* CsRb2As in Fm-3m: DFT (r2SCAN) theoretical band gap 1.2 eV
* In4P3Bi in Amm2, at the lattice parameters of In4As3Bi: DFT (PBEsol) (remark: without LO-TO splitting) highest zone-center phonon frequency 272 cm⁻¹